Simulation summary

| crystal | space group | method | mixing energy relative to LiO and NaO in the P63/mmc structure [meV atom⁻¹] |
|---|---|---|---|
| ordered Na$_{0.25}$Li$_{0.75}$O | #12 | GGA-PBEsol | 43.56 |